DFT results

| formula | symmetry | method | result | measured |
|---|---|---|---|---|
| MnInO3 | P-1 | r2SCAN+U shifted to the HSE06 gap | long-wavelength index of refraction 2.12; electronic dielectric constant 4.50; index of refraction n for 589 nm light 2.20; double refraction at long wavelengths 0.239; birefringence (λ = 589 nm) 0.272; Abbe number (νd) 19 | - |
| As₂LiO₆Ta | C2 | r2SCAN shifted to the HSE06 gap | long-wavelength index of refraction 1.95; electronic dielectric constant 3.82; index of refraction n for 589 nm light 2.00; double refraction at long wavelengths 0.168; birefringence (λ = 589 nm) 0.187; Abbe number (νd) 30 | - |
| Ca₆PoSe₅ | C2/m | r2SCAN+rVV10 shifted to the HSE06 gap | long-wavelength index of refraction 2.32; electronic dielectric constant 5.37; index of refraction n for 589 nm light 2.45; double refraction at long wavelengths 0.001; birefringence (λ = 589 nm) 0.001; Abbe number (νd) 13 | - |
| AsHgS₃Tl | Cmce | r2SCAN+rVV10 shifted to the HSE06 gap | long-wavelength index of refraction 2.73; electronic dielectric constant 7.46; index of refraction n for 589 nm light 3.02; double refraction at long wavelengths 0.025; birefringence (λ = 589 nm) 0.090; energy at which direct absorption first reaches 1 per micrometre 2.49 eV | - |
| Cl₂CsKO₈ | R3̄m | r2SCAN shifted to the HSE06 gap | long-wavelength index of refraction 1.55; electronic dielectric constant 2.39; index of refraction n for 589 nm light 1.56; double refraction at long wavelengths 0.003; birefringence (λ = 589 nm) 0.003; Abbe number (νd) 78 | - |
| Ca4PbSn | P4/mmm | r2SCAN shifted to the HSE06 gap + spin-orbit coupling | long-wavelength index of refraction 3.26; electronic dielectric constant 10.6; index of refraction n for 589 nm light 3.40; double refraction at long wavelengths 0.003; birefringence (λ = 589 nm) 0.046; energy at which direct absorption first reaches 1 per micrometre 0.95 eV | - |
| Cl₅LiTlTm | C2/c | r2SCAN+rVV10 shifted to the HSE06 gap | long-wavelength index of refraction 1.79; electronic dielectric constant 3.19; index of refraction n for 589 nm light 1.82; double refraction at long wavelengths 0.060; birefringence (λ = 589 nm) 0.066; Abbe number (νd) 33 | - |
| C₁₀H₈N₂OS₂ | P1̄ | r2SCAN+rVV10 shifted to the HSE06 gap | long-wavelength index of refraction 1.95; electronic dielectric constant 3.81; index of refraction n for 589 nm light 2.04; double refraction at long wavelengths 0.582; birefringence (λ = 589 nm) 0.694; Abbe number (νd) 12 | - |
| C₁₈H₂₀N₈O₂Pd | P1̄ | r2SCAN+rVV10 shifted to the HSE06 gap | long-wavelength index of refraction 1.75; electronic dielectric constant 3.06; index of refraction n for 589 nm light 1.78; double refraction at long wavelengths 0.251; birefringence (λ = 589 nm) 0.279; Abbe number (νd) 28 | - |
| Br₆Ce₂Na | P3̄1m | r2SCAN+U shifted to the HSE06 gap | long-wavelength index of refraction 2.24; electronic dielectric constant 5.01; index of refraction n for 589 nm light 1.90; double refraction at long wavelengths 0.982; birefringence (λ = 589 nm) 0.125; energy at which direct absorption first reaches 1 per micrometre 0.80 eV | - |
| BaIO₆Tl | P3̄1c | r2SCAN shifted to the HSE06 gap | long-wavelength index of refraction 1.87; electronic dielectric constant 3.48; index of refraction n for 589 nm light 1.91; double refraction at long wavelengths 0.074; birefringence (λ = 589 nm) 0.083; Abbe number (νd) 28 | - |
| Ac₃Cu₂MnO₉ | P3̄m1 | r2SCAN+U shifted to the HSE06 gap | long-wavelength index of refraction 3.54; electronic dielectric constant 12.5; index of refraction n for 589 nm light 2.45; double refraction at long wavelengths 1.202; birefringence (λ = 589 nm) 2.700; energy at which direct absorption first reaches 1 per micrometre 1.14 eV | - |
| bikitaite (Li₂Al₂Si₄O₁₁(OH)₂·H₂O) | P1 | r2SCAN shifted to the HSE06 gap | long-wavelength index of refraction 1.51; electronic dielectric constant 2.28; index of refraction n for 589 nm light 1.52; double refraction at long wavelengths 0.023; birefringence (λ = 589 nm) 0.024; Abbe number (νd) 79 | LiAlSi2O6(H2O) (bikitaite): refractive index 1.52 (single crystal, at 589 nm, middle principal value, natural mineral) |
| CaGeMg₃N₄ | I4₁/a | r2SCAN shifted to the HSE06 gap | long-wavelength index of refraction 2.15; electronic dielectric constant 4.64; index of refraction n for 589 nm light 2.24; double refraction at long wavelengths 0.052; birefringence (λ = 589 nm) 0.066; Abbe number (νd) 19 | - |
| CuS₂SeTlZr | Cmcm | r2SCAN shifted to the HSE06 gap | long-wavelength index of refraction 3.00; electronic dielectric constant 9.03; index of refraction n for 589 nm light 3.53; double refraction at long wavelengths 0.322; birefringence (λ = 589 nm) 0.981; energy at which direct absorption first reaches 1 per micrometre 1.40 eV | - |
| KMnO₈W₂ | C2/m | r2SCAN+U shifted to the HSE06 gap | long-wavelength index of refraction 1.82; electronic dielectric constant 3.31; index of refraction n for 589 nm light 1.86; double refraction at long wavelengths 0.044; birefringence (λ = 589 nm) 0.049; Abbe number (νd) 31 | - |